RPBE predicts that a Si dangling bond (backed by three Si, a centre of the Pb family) near the interface of Si$_2$N$_2$O on Si(001) (0.8 Å into the Si from interface 1, total charge 0, reaction: Si-H + HF → Si-F + H2) (remark: one path at one site in one model; an end point may not be fully relaxed; not checked against measurements) has a forward barrier of 0.20 eV, a reverse barrier of 1.02 eV and a reaction energy (final less initial state) of -0.82 eV. PBEsol predicts that the band of the Si-Si stretch of SiH bonded to two Cl and Si (mixed with the motion of the slab's own bonds; symmetric Si-Cl stretch of Cl bonded to Si; one mode per cell) at the reacting site after the step SiH2Cl2(g) → SiHCl2* + H* (at the two atoms of one dimer (bare Si and bare Si)) on clean Si(001)-2×1 (2.4 nm² cell) (remark: the product may have lower forms) has a harmonic wavenumber of 437 cm-1. LAK on r2SCAN geometries predicts that an In atom (bonded to 5 O; 3.67 Å from the defect) at interstitial H (charge -1; as H on metal; nearest metals Ga at 1.6 Å, Ga at 1.8 Å, Ga at 2.6 Å, Zn at 2.7 Å and Zn at 3.4 Å) in low-density amorphous structure of InGaZnO$_4$ at 5.24 grams per cubic centimetre (remark: such values missed their lab check, which had only other elements; a learned potential made the glass; usually not the lowest form at this charge) has a quadrupole coupling C_Q of ¹¹⁵In of -290 MHz. rev-vdW-DF2 gives splitting of chemisorbed NbCl$_2$ into adsorbed NbCl and a chlorine adatom on Si-terminated NbSi$_2$(10$\bar{1}$2) (remark: this method missed its lab check; the surface itself rearranges; the saddle has no imaginary mode on a rigid slab) an activation barrier from the adsorbed reactant of 0.34 eV. rev-vdW-DF2 predicts that adsorbed Ti(CH$_2$)Cl$_3$ on the Si termination of C49-TiSi$_2$(021) (indexed with a < c < b) (remark: this method missed its lab check) has a formation energy (against Ti(s), CH4(g), HCl(g) and H2(g)) of -4.18 eV. r2SCAN+rVV10 predicts that the reaction O-SiH2(NEt2)* + H → O-SiH2* + HNEt2 (ligand's removal by a hydrogen atom; following O-H* + SiH2(NEt2)2 → O-SiH2(NEt2)* + HNEt2; the grafted Si is bonded to one O of the surface) on α-cristobalite SiO2(101) with 4.9 single silanols per nm² (1.63 nm² cell) (remark: not checked against measurements) has a reaction energy (from the separated reactants to the separated products) of 0.29 eV. BEEF-vdW on rescaled rev-vdW-DF2 geometries gives O in place of one Si atom 4.5 Å below the Mo/Si-terminated tetragonal MoSi2(110) surface (remark: the same calculation in rev-vdW-DF2 missed its lab check on pure metals) a substitution energy (O taken from gaseous H2O minus H2, Si returned to solid Si) of 3.81 eV. r²SCAN gives an O atom (neighbours Ga at 1.88 Å (which has 5 O), Ga at 1.91 Å (4 O), Ga at 1.94 Å (5 O); 2.38 Å from the defect) at interstitial H (charge 0; as unbonded H; nearest metals Ga at 2.6 Å, Ga at 2.9 Å, Ga at 2.9 Å, Ga at 2.9 Å and Ga at 3.0 Å) in amorphous form of Ga$_2$O$_3$ (remark: a learned potential made the glass; the structure isn't a minimum in HSE06; this form is never the stable one in HSE06) an isotropic ¹⁷O hyperfine coupling of -24.6 MHz, a principal ¹⁷O hyperfine value (smallest in size) of -14.3 MHz, a principal ¹⁷O hyperfine value (middle in size) of -14.5 MHz and a principal ¹⁷O hyperfine value (largest in size) of -44.9 MHz. CCSD(T)-corrected RPA+rSE//r2SCAN+rVV10 gives BCl$_3$/β-Si$_3$N$_4$(0001) with 6.0 NH$_2$ and 6.0 NH per nm² (molecular adsorption, coverage 0.67 nm⁻²) (remark: not checked against measurements) an adsorption energy (negative if bound) of -1.64 eV. r2SCAN+rVV10 gives the ligand transfer O* + NbF5 → O-NbF4* + F*, which hands F to a top Zn atom (originally bonded to 3 O) on bare wz-ZnO(10$\bar{1}$0) (1.34 nm² surface cell) a zero-point correction to the activation barrier (from the adsorbed state) of -0.02 eV, a zero-point correction to the transition-state energy (relative to the separated reactants) of 0.02 eV, a zero-point correction to the adsorption energy before reaction of 0.04 eV and a zero-point correction to the reaction energy (from the separated reactants to the product) of 0.02 eV. scalar-relativistic Hartree-Fock predicts that an isolated C⁰–Ga⁰ atom pair (lowest-energy electronic solution found, classical scattering integral over the repulsive part of the pair potential, energy as E$_{CM}$) (remark: not checked against measurements) has a momentum-transfer cross section (at 100 eV) of 2.16 Å², a momentum-transfer cross section (at 300 eV) of 1.16 Å², a momentum-transfer cross section (at 1000 eV) of 0.548 Å² and a momentum-transfer cross section (at 3000 eV) of 0.226 Å². optB88-vdW//rev-vdW-DF2 predicts that *SiF$_2$I → *SiFI + *F on t-WSi$_2$(112) (tetragonal phase, Si-terminated) (remark: not checked against measurements) has a reaction energy (each species adsorbed separately) of -0.21 eV. r²SCAN gives migration of the C$_{O}$–V$_{O}$ pair in ferroelectric orthorhombic hafnium dioxide (path: the lowest for long-range travel along one line, charge -2) (remark: a rival form or path lies close; not checked against measurements) a migration volume (positive if pressure raises the barrier) of 2.6 Å³, a slope of the migration barrier with tensile biaxial strain in the (001) plane of -241 meV/% and a slope of the migration barrier with tensile strain under uniaxial stress along [100] of -59 meV/%. r²SCAN predicts that interstitial H (charge 0; as H on metal; nearest metals Zn at 1.6 Å, Ga at 2.6 Å, Zn at 3.2 Å, Ga at 3.4 Å and In at 3.4 Å) in amorphous indium gallium zinc oxide with an atomic ratio of In:Ga:Zn = 1:2:1 (remark: not checked against measurements; a learned potential made the glass; the structure isn't a minimum in HSE06; this form is never the stable one in HSE06) has a standard deviation of the whole ESR pattern from In, Ga and H hyperfine splittings of 13.9 mT, a standard deviation of the whole ESR pattern from In, Ga and H hyperfine splittings (without the nucleus that adds most) of 2.2 mT and a participation ratio of the spin (as a share of a cell of about 170 atoms) of 0.028. HSE06 (relaxed in HSE06) predicts that H_i in a-In-Ga-Zn-O (In:Ga:Zn = 2:2:1) (N = 168 atoms, sample 3) (remark: a learned potential made the glass; the activation energy is too high, to judge by measurements) has a long-range migration barrier from the deepest site (charge +1) of 1.32 eV. rev-vdW-DF2 predicts that Mo(HI)(NH)I on Mo/N-terminated β-Mo$_2$N(001) (remark: the program warned about an electronic state; some starts fell apart, so it may be short-lived) has a N-H bond length within the adsorbate of 1.02 Å.